Computed values

Calculations on a neutral Ir vacancy defect (v_Ir) (site 3 of 4) in monoclinic ZrTa3Ir4Si4 (Pm) (24-atom host supercell) with vdW-DF-cx yield a density of states within about 0.4 eV of the Fermi energy of 0.444 states/eV per atom. Calculations on Zr incorporated on the Hf sublattice (Zr_Hf) in monoclinic Hf2Ti3Si4 (P2_1/c) (1 out of 8) with HSE12s yield a density of states within about 0.4 eV of the Fermi energy of 0.460 states/eV per atom. Calculations on Nb incorporated on the Ta sublattice (Nb_Ta) in trigonal ZrTaSe2Te2 (P-3m1) (doped with 14.3% niobium) with r2SCAN meta-GGA (remark: doubtful: the cells may differ in a second way, such as a distortion that only some of them made, so their differences needn't come from the stated change) yield a density of states within about 0.4 eV of the Fermi energy of 0.381 states/eV per atom. Calculations on hexagonal KAg2 (P6_3/mmc) with HSE06 hybrid DFT yield a density of states within about 0.4 eV of the Fermi energy of 0.231 states/eV per atom. With r2SCAN+SOC, we obtain for a neutral Ir-on-As antisite defect (Ir_As) in hexagonal SrIr6SiAs3 (P-6m2) (33-atom host supercell) a density of states within about 0.4 eV of the Fermi energy of 0.496 states/eV per atom. Calculations on Pd2Si (P-62m) with HISS yield a density of states within about 0.4 eV of the Fermi energy of 0.168 states/eV per atom. Calculations on tetragonal La2Ir4AsP3 (P-4m2) with r2SCAN meta-GGA yield a density of states within about 0.4 eV of the Fermi energy of 0.438 states/eV per atom. With r2SCAN meta-GGA, we obtain for Al incorporated on the Mg sublattice (Al_Mg) in tetragonal SrMg2Rh2 (I4/mmm) (1 out of 10) a density of states within about 0.4 eV of the Fermi energy of 0.384 states/eV per atom. Calculations on a neutral Ni vacancy defect (v_Ni) (next to 4 Ga and 8 Ni) in tetragonal Ni5Cu2Ga (I4/mmm) (32-atom host supercell) with r2SCAN+rVV10 yield a density of states within about 0.4 eV of the Fermi energy of 0.826 states/eV per atom, a near-EF spin polarization of -38.54 %, a net μ_spin per cell of 5.418 Bohr magnetons and a largest local magnetic moment (spin contribution) of 0.552 Bohr magnetons. Calculations on Ti substituting for Zr in ZrNi2Al5 (I4/mmm) (1 in 5) with DFT (PBEsol) yield a density of states within about 0.4 eV of the Fermi energy of 0.319 states/eV per atom. With optB88-vdW, we obtain for Si incorporated on the In sublattice (Si_In) (4-fold site) in tetragonal Ba2AuIn3Al4 (P-4m2) (doped with 16.7% silicon) (remark: doubtful) a density of states within about 0.4 eV of the Fermi energy of 0.337 states/eV per atom. Calculations on SrMo8C9 (R3m) (close pair) with r2SCAN meta-GGA yield a density of states within about 0.4 eV of the Fermi energy of 0.365 states/eV per atom and a pair interaction energy (negative = attractive) of -3.551 eV. Calculations on Pt incorporated on the Rh sublattice (Pt_Rh) in cubic RhZn7 (Fm-3m) (1 out of 4) with HSE06 hybrid DFT yield a density of states within about 0.4 eV of the Fermi energy of 0.257 states/eV per atom. With r2SCAN meta-GGA, we obtain for Mo incorporated on the vanadium sublattice (Mo_V) in L12 VPd3 (doped with 25% molybdenum) (remark: doubtful: the average over energy may be far from the value at the Fermi level itself, and can even change the other way) a density of states within about 0.4 eV of the Fermi energy of 0.827 states/eV per atom and a near-EF spin polarization of 69.51 %. With rVV10, we obtain for a neutral Pd vacancy defect (v_Pd) (site 4 of 4) in trigonal Pd4Te5S3 (P3m1) (36-atom host supercell) a density of states within about 0.4 eV of the Fermi energy of 0.520 states/eV per atom. With DFT-LDA, we obtain for Ga incorporated on the Si sublattice (Ga_Si) (site 7 of 8) in monoclinic Si8Ge5Sn3 (Cm) (1 out of 16) a density of states within about 0.4 eV of the Fermi energy of 0.098 states/eV per atom. With GAM, we obtain for a neutral interstitial H atom (H_i) in trigonal CsMnVCl6 (P312) (27-atom host supercell) a density of states within about 0.4 eV of the Fermi energy of 0.427 states/eV per atom, a near-EF spin polarization of 100 %, a net μ_spin per cell of 22 Bohr magnetons and a largest local magnetic moment (spin contribution) of 4.545 Bohr magnetons. Calculations on Nb substituting for Zr in Zr2Ag3 (I4/mmm) (1 in 10) with HSE06 hybrid DFT yield a density of states within about 0.4 eV of the Fermi energy of 0.384 states/eV per atom. With OFR2, we obtain for triclinic SrAu3Si2 (P-1) a density of states within about 0.4 eV of the Fermi energy of 0.376 states/eV per atom. Calculations on tetragonal TiTaC2 (I4_1/amd) with r2SCAN-L yield a density of states within about 0.4 eV of the Fermi energy of 0.283 states/eV per atom. Calculations on orthorhombic Fe2CoNi5 (Pbam) with DFT (PBEsol) yield a density of states within about 0.4 eV of the Fermi energy of 0.807 states/eV per atom, a near-EF spin polarization of -51.42 % and a largest local magnetic moment (spin contribution) of 2.797 Bohr magnetons. With SCAN+rVV10, we obtain for trigonal TaSn2S2Se4 (P3m1) a density of states within about 0.4 eV of the Fermi energy of 0.238 states/eV per atom. With DFT (PBEsol), we obtain for Nb incorporated on the Ta sublattice (Nb_Ta) (site 1 of 2) in hexagonal Ta3PbS6 (P6_3/mcm) (1 out of 12) a density of states within about 0.4 eV of the Fermi energy of 0.310 states/eV per atom. With HSE06 hybrid DFT, we obtain for a neutral S vacancy defect (v_S) (5-fold site) in tetragonal Sn4S5 (I4/m) (36-atom host supercell) a density of states within about 0.4 eV of the Fermi energy of 0.047 states/eV per atom. With DFT (PBEsol), we obtain for Ba incorporated on the Ra sublattice (Ba_Ra) in cubic Ra2YOsO6 (Fm-3m) (1 out of 8) (remark: not the ground state; doubtful: the moment doesn't fit the electron count, so bands are partly filled on this k-mesh) a density of states within about 0.4 eV of the Fermi energy of 0.291 states/eV per atom, a near-EF spin polarization of 37.39 %, a net μ_spin per cell of 11.06 Bohr magnetons and a largest local magnetic moment (spin contribution) of 1.367 Bohr magnetons. With r2SCAN meta-GGA, we obtain for Mn substituting for V (site 2 of 3) in V5Cr (Cmmm) (5% Mn) a density of states within about 0.4 eV of the Fermi energy of 1.234 states/eV per atom. Calculations on a neutral Ge vacancy defect (v_Ge) in monoclinic SrAg4Ge2 (P2/m) (28-atom host supercell) with HSE06 hybrid DFT yield a density of states within about 0.4 eV of the Fermi energy of 0.290 states/eV per atom. Calculations on tetragonal Cu9ZnGa2 (P4/mmm) with GAM yield a density of states within about 0.4 eV of the Fermi energy of 0.272 states/eV per atom. Calculations on orthorhombic Nb5Si3 (Fmmm) with r2SCAN+rVV10 yield a density of states within about 0.4 eV of the Fermi energy of 0.382 states/eV per atom. Calculations on Sc3Ir2Cu (Cmmm) with DFT-LDA yield a density of states within about 0.4 eV of the Fermi energy of 0.534 states/eV per atom. Calculations on orthorhombic Ti5VRh6 (Immm) with BEEF-vdW yield a density of states within about 0.4 eV of the Fermi energy of 0.802 states/eV per atom. Calculations on Mn incorporated on the Pt sublattice (Mn_Pt) in FeSi-type PtAl (doped with 3.12% manganese) with MS1 yield a density of states within about 0.4 eV of the Fermi energy of 0.181 states/eV per atom, a near-EF spin polarization of -15.83 % and a largest local magnetic moment (spin contribution) of 3.709 Bohr magnetons.